Q: What does r²SCAN+rVV10 on rev-vdW-DF2 geometries give for an ordered monolayer of the phosphonic acid C11H25O4P (R-PO(OH)2 → RPO3H* + H*, R = 11-hydroxyundecyl, H* on a surface anion) on clean monoclinic WO3(001) (molecular coverage 3.69 nm⁻², 2 per periodic cell) (remark: this kind of calculation missed its lab check; such changes were mostly too negative; protons moved, so the layer isn't quite the equation's product)?
A: The vacuum level shift ΔE_vac on coating, excluding band bending is -1.80 eV.

Q: What does r²SCAN+rVV10 give for rutile-structured TiO2 with 2 gallium substituted for titanium and 1 missing oxygen atom per 8 formula units ((101) film strained to lattice-match MoO2, minimum-energy configuration among those sampled, P1 space group) (remark: not checked against measurements; for one orientation of the dopants)?
A: The effective coordination number of Ti is 5.2, the maximum atomic displacement of Ti relative to its ideal position is 0.33 Å and the maximum atomic displacement of O relative to its ideal position is 0.24 Å.

Q: What does RPBE//r²SCAN+rVV10 give for the reaction SiH4(g) + Cl* → H* + SiH3Cl(g) (exchange with a surface group; the two bonds swap partners) at a surface Si atom that is rebonded to a step on Cl-covered Si(001)-2×1 with rebonded SB steps (4.73 nm² surface cell) (remark: not checked against measurements)?
A: The Ea (relative to the adsorbed state) is 1.84 eV, the transition-state energy relative to the separated reactants is 2.08 eV, the reverse reaction barrier relative to the adsorbed product state is 1.38 eV and the maximum uphill energy along the full pathway through desorption, from any state to any later one is 2.08 eV.

Task: estimate the r²SCAN on r²SCAN+rVV10 geometries result for the reaction La-O + NH3 → La-NH2 + H-O of one molecule with one La-O bond in LaAlO3 with an amorphous structure (single representative site, r(La–O) = 2.33 Å, 7 O on the attacked La, 1 Al + 2 La on the leaving O, angles to the bond 98°/131°) (remark: barely checked against measurements; a learned potential made the glass; other bonds change too; probably about 0.2 eV too low, to judge by coupled cluster on molecules; the search is unsure in glasses with a metal).
Answer: E(TS) − E(free molecule) − E(empty glass) 2.02 eV and energy barrier relative to the most stable pre-reaction complex at the bond 0.24 eV